Computed values

transition-state theory on r²SCAN+rVV10 predicts that dichlorobis(cyclopentadienyl)hafnium adsorbed on a full inhibitor layer of aniline (bound by aniline → C6H6N* + ½ H2; 2.0 per nm²), less one molecule per cell, on clean tungsten (110) surface (in-plane cell area 1.48 nm², pressure of the gas 10 Pa) (remark: not checked against measurements; with estimated vibrations) has a log10 of the equilibrium site occupancy (fraction of sites) by the intact molecule at 250 °C, neglecting reactions of 0.0.

transition-state theory on rev-vdW-DF2//r²SCAN+rVV10 gives RuO4 adsorbed on a full inhibitor layer of 2,2,6,6-tetramethyl-3,5-heptanedione (enol) (bound by Hthd + OH* → C11H19O2* + H2O; 1.4 per nm²) on amorphous SiO2 with 4.1 OH per 100 Å² of surface (in-plane cell area 1.45 nm², pressure of the gas 10 Pa) (remark: not checked against measurements; one patch of a glass that a learned potential made; the reference layer relaxed to a lower form; the slab has a lower form; with estimated vibrations) a log10 of the equilibrium site occupancy (fraction of sites) by the intact molecule at 250 °C, neglecting reactions of -9.0.

transition-state theory on optB88-vdW//r²SCAN+rVV10 predicts that bis(acetylacetonato)dicarbonylruthenium adsorbed on a full inhibitor layer of aniline (bound by aniline → C6H6N* + ½ H2; 1.9 per nm²) on bare Ru(0001) (1.57 nm² cell, gas at 10 Pa) (remark: not checked against measurements; with estimated vibrations) has a log10 of the equilibrium site occupancy (fraction of sites) by the intact molecule at 250 °C, neglecting reactions of 0.0.

transition-state theory on r²SCAN+rVV10 gives H2 adsorbed on a full inhibitor layer of hexafluoroacetylacetone (enol) (bound by Hhfac + NH2* → C5HO2F6* + NH3; 1.7 per nm²) on amorphous Si3N4, surface groups: 4.3 NH2/nm² + 4.3 NH/nm² (in-plane cell area 1.16 nm², pressure of the gas 10 Pa) (remark: this method missed its lab check on layers' densities and losses; one patch of a glass that a learned potential made; the slab has a lower form) a log10 of the equilibrium site occupancy (fraction of sites) by the intact molecule at 250 °C, neglecting reactions of -7.1.

transition-state theory on HSE06-D3(BJ)//r²SCAN+rVV10 gives MoCl5 adsorbed on a full inhibitor layer of CF3C2H4SH (bound by CF3C2H4SH + OH* → C3H4SF3* + H2O; 2.7 per nm²) on amorphous Al2O3 with 7.2 OH per nm² (1.11 nm² cell, gas at 10 Pa) (remark: not checked against measurements; one patch of a glass that a learned potential made; the slab has a lower form; with estimated vibrations) a log10 of the equilibrium site occupancy (fraction of sites) by the intact molecule at 400 °C, neglecting reactions of -1.5.